Calculated properties

Q: What does PBEsol on HSE06 geometries give for an O vacancy (charge 0; 2.8 Å into the amorphous Si2N2O from the interface; nearest its centre are Si at 1.3 Å, Si at 1.4 Å and O at 2.3 Å) in a stack of Si(001)–Si2N2O interface (remark: atoms' shifts narrowly missed their lab check; one small model of the interface)?
A: The change in initial-state Si 2p binding energy caused by the defect at one atom 1.3 Å from its centre is -0.05 eV, the change in initial-state Si 2p binding energy caused by the defect at one atom 1.4 Å from its centre is 0.05 eV, the change in initial-state O 1s binding energy caused by the defect at one atom 2.3 Å from its centre is 0.00 eV, the change in initial-state O 1s binding energy caused by the defect at one atom 2.4 Å from its centre is 0.14 eV, the change in initial-state N 1s binding energy caused by the defect at one atom 2.5 Å from its centre is 0.18 eV and the change in initial-state O 1s binding energy caused by the defect at one atom 2.6 Å from its centre is -0.09 eV.

Q: What does PBEsol on HSE06 geometries give for a C dangling bond (backed by three Si) with added F (charge 0; 0.2 Å into the 4H-SiC from the interface at the C face (000-1) of 4H-SiC; nearest its centre are C at 0.7 Å, F at 0.7 Å and Si at 2.1 Å) in a stack of nitrided SiO2 on the (0001) and (000-1) faces of 4H-SiC (remark: atoms' shifts narrowly missed their lab check; one small model of the interface)?
A: The change in initial-state Si 2p binding energy caused by the defect at one atom 3.3 Å from its centre is 0.00 eV, the change in initial-state O 1s binding energy caused by the defect at one atom 3.4 Å from its centre is -0.12 eV, the change in initial-state C 1s binding energy caused by the defect at one atom 3.5 Å from its centre is 0.07 eV, the change in initial-state C 1s binding energy caused by the defect at one atom 3.6 Å from its centre is 0.09 eV, the change in initial-state O 1s binding energy caused by the defect at one atom 3.7 Å from its centre is -0.15 eV and the change in initial-state C 1s binding energy caused by the defect at one atom 3.7 Å from its centre is 0.10 eV.

Q: What does PBEsol on HSE06 geometries give for an N vacancy (charge -1; 3.2 Å into the amorphous Si3N4 from the interface; nearest its centre are Si at 0.8 Å, Si at 1.7 Å and Si at 2.3 Å) in a stack of Si(001)–Si3N4 interface (remark: atoms' shifts narrowly missed their lab check; one small model of the interface)?
A: The change in initial-state Si 2p binding energy caused by the defect at one atom 0.8 Å from its centre is -1.30 eV, the change in initial-state Si 2p binding energy caused by the defect at one atom 1.7 Å from its centre is -0.32 eV, the change in initial-state Si 2p binding energy caused by the defect at one atom 2.3 Å from its centre is -1.19 eV, the initial-state contribution to the defect-induced N 1s binding-energy shift ΔE_B of an individual atom 2.4 Å from the defect center (algebraically lower of 2 distinct shifts at that distance) is -0.31 eV, the initial-state ΔBE(N 1s) due to the defect (single atom, higher ΔBE of 2 site types 2.4 Å from defect center) is -0.23 eV and the change in initial-state N 1s binding energy caused by the defect at one atom 2.5 Å from its centre is 0.03 eV.

Q: What does PBEsol on HSE06 geometries give for interstitial H (charge -1; 2.8 Å into the amorphous SiO2 from the Si/SiO2 interface at the channel's upper face; nearest its centre are H at 0.0 Å, Si at 1.4 Å and O at 2.1 Å) in a stack of ZrO2/SiO2 on Si(001) (remark: atoms' shifts narrowly missed their lab check; one small model of the interface; atoms move off their sites)?
A: The initial-state contribution to the defect-induced Si 2p binding-energy shift ΔE_B of an individual atom 3.0 Å from the defect center (algebraically lower of 2 distinct shifts at that distance) is -1.28 eV, the initial-state ΔBE(Si 2p) due to the defect (single atom, higher ΔBE of 2 site types 3.0 Å from defect center) is -0.28 eV, the change in initial-state O 1s binding energy caused by the defect at one atom 3.0 Å from its centre is -0.35 eV, the change in initial-state O 1s binding energy caused by the defect at one atom 3.1 Å from its centre is -0.06 eV, the change in initial-state O 1s binding energy caused by the defect at one atom 3.2 Å from its centre is -0.08 eV and the change in initial-state Si 2p binding energy caused by the defect at one atom 3.3 Å from its centre is -0.04 eV.

Task: estimate the PBEsol on HSE06 geometries result for interstitial H (charge +1; 7.0 Å into the Si from the interface; nearest its centre are H at 0.0 Å, Si at 1.6 Å and Si at 1.6 Å) in a stack of Si(001)–SiO2 interface (remark: atoms' shifts narrowly missed their lab check; one small model of the interface).
Answer: defect-induced Si 2p XPS binding energy shift in the initial-state approximation, averaged over 2 atoms located 4.1 Å from the center of the defect 0.32 eV

Q: What does PBEsol on HSE06 geometries give for interstitial O (charge 0; 0.7 Å into the amorphous SiO2 from the interface; nearest its centre are O at 0.0 Å, Si at 1.6 Å and Hf at 2.0 Å) in a stack of amorphous HfO2 on amorphous SiO2 (remark: atoms' shifts narrowly missed their lab check; one small model of the interface; includes a wider rearrangement of the stack; atoms move off their sites)?
A: The change in initial-state Si 2p binding energy caused by the defect at one atom 1.6 Å from its centre is -0.09 eV, the change in initial-state Hf 4f binding energy caused by the defect at one atom 2.0 Å from its centre is -0.11 eV, the change in initial-state O 1s binding energy caused by the defect at one atom 2.5 Å from its centre is 2.06 eV, the change in initial-state O 1s binding energy caused by the defect at one atom 2.6 Å from its centre is -0.08 eV, the defect-induced O 1s XPS binding energy shift in the initial-state approximation, averaged over 2 atoms located 2.7 Å from the center of the defect is -0.11 eV and the change in initial-state O 1s binding energy caused by the defect at one atom 2.8 Å from its centre is 0.06 eV.

Task: estimate the PBEsol on HSE06 geometries result for an O vacancy (charge 0; 5.7 Å into the amorphous SiO2 from the interface; nearest its centre are Si at 1.4 Å, Si at 1.4 Å and O at 2.3 Å) in a stack of interface model of orthorhombic Hf0.5Zr0.5O2(100) on a-SiO2 (remark: atoms' shifts narrowly missed their lab check; one small model of the interface; the alloy is an ordered stand-in).
Answer: change in initial-state Si 2p binding energy caused by the defect at one atom 3.7 Å from its centre 0.05 eV, change in initial-state Si 2p binding energy caused by the defect at one atom 3.8 Å from its centre 0.03 eV and change in initial-state O 1s binding energy caused by the defect at one atom 3.8 Å from its centre 0.01 eV

Q: What does PBEsol on HSE06 geometries give for interstitial H (charge +1; 0.4 Å into the amorphous SiO2 from the interface; nearest its centre are H at 0.0 Å, Si at 1.5 Å and O at 2.4 Å) in a stack of film of SiO2 on (001) Si0.75Ge0.25 fully strained to Si (remark: atoms' shifts narrowly missed their lab check; one small model of the interface; the alloy is an ordered stand-in; includes a wider rearrangement of the stack)?
A: The change in initial-state Si 2p binding energy caused by the defect at one atom 1.5 Å from its centre is 0.62 eV, the change in initial-state O 1s binding energy caused by the defect at one atom 2.4 Å from its centre is 0.72 eV, the change in initial-state O 1s binding energy caused by the defect at one atom 2.5 Å from its centre is 0.59 eV, the change in initial-state O 1s binding energy caused by the defect at one atom 2.6 Å from its centre is 2.43 eV, the change in initial-state O 1s binding energy caused by the defect at one atom 2.7 Å from its centre is 0.43 eV and the change in initial-state O 1s binding energy caused by the defect at one atom 2.9 Å from its centre is 0.40 eV.

Q: What does PBEsol on HSE06 geometries give for a Si dangling bond (backed by three N) (charge -1; 5.2 Å into the amorphous Si3N4 from the interface at the N face (000-1) of Al0.25Ga0.75N; nearest its centre are Si at 0.0 Å, N at 1.8 Å and N at 1.8 Å) in a stack of Si3N4 on polar Al0.25Ga0.75N surfaces (remark: atoms' shifts narrowly missed their lab check; one small model of the interface)?
A: The change in initial-state Si 2p binding energy caused by the defect at one atom 0.0 Å from its centre is -1.24 eV, the defect-induced N 1s XPS binding energy shift in the initial-state approximation, averaged over 2 atoms located 1.8 Å from the center of the defect is -0.70 eV, the change in initial-state N 1s binding energy caused by the defect at one atom 1.9 Å from its centre is -1.04 eV, the change in initial-state Si 2p binding energy caused by the defect at one atom 2.5 Å from its centre is -0.61 eV, the change in initial-state Si 2p binding energy caused by the defect at one atom 2.7 Å from its centre is -0.50 eV and the change in initial-state Si 2p binding energy caused by the defect at one atom 2.9 Å from its centre is -0.56 eV.

Q: What does PBEsol on HSE06 geometries give for an O vacancy (charge 0; 0.3 Å into the amorphous ZrO2 from the interface; nearest its centre are Si at 1.4 Å, Zr at 2.0 Å and O at 2.5 Å) in a stack of amorphous ZrO2 on amorphous SiO2 (remark: atoms' shifts narrowly missed their lab check; one small model of the interface)?
A: The change in initial-state Si 2p binding energy caused by the defect at one atom 1.4 Å from its centre is -0.76 eV, the change in initial-state Zr 3d binding energy caused by the defect at one atom 2.0 Å from its centre is 0.01 eV, the defect-induced O 1s XPS binding energy shift in the initial-state approximation for an atom located 2.5 Å from the center of the defect, ranked 3rd of the 3 types there in descending order of value is -0.44 eV, the change in O 1s binding energy on introducing the defect (initial-state model, single-atom value, 2nd highest among 3 kinds of site 2.5 Å from the defect centre) is -0.28 eV, the initial-state contribution to the defect-induced O 1s binding-energy shift ΔE_B of an individual atom 2.5 Å from the defect center (algebraically largest of 3 distinct shifts at that distance) is 0.09 eV and the change in initial-state O 1s binding energy caused by the defect at one atom 2.7 Å from its centre is -0.47 eV.

Q: What does PBEsol on r2SCAN geometries give for Si on Ru's site (in the electrode's outer plane; nearest its centre are Si at 0.0 Å, Ru at 2.5 Å and Ru at 2.5 Å) in a stack of a-SiO2 between two Ru(0001) contacts (1.1 extra O/nm²) (remark: atoms' shifts narrowly missed their lab check; one small model of the interface)?
A: The change in initial-state Si 2p binding energy caused by the defect at one atom 3.8 Å from its centre is -0.44 eV and the change in initial-state Ru 3d binding energy caused by the defect at one atom 4.0 Å from its centre is 0.03 eV.